Simulation summary

formula, case, theory, remark, "O 1s binding energy shift in the initial-state approximation, relative to the O mean in the pristine film [eV]", initial-state O 1s core-level binding energy shift relative to the same atom in the defect-free structure [eV]
amorphous InGaZnO4 with a low mass density of 4.75 g cm⁻³, "O atom (bonded to 2 Ga and 1 Zn; 2.76 Å from the defect) at an O vacancy holding one H (charge -1; as H on metal; the missing O was bonded to 2 In and 1 Ga; nearest metals Ga at 1.7 Å, In at 1.9 Å, Ga at 3.3 Å, Zn at 3.6 Å and In at 3.7 Å)", r2SCAN meta-GGA, "not checked against measurements; a learned potential made the glass; it may ionize in a larger cell; metals trap two of the electrons, and in HSE06 such forms are almost never as stable as charge +1; without the cell's charged background, about 0.2 eV higher per unit of positive charge; with the core hole its sign may differ", 0.00, -0.22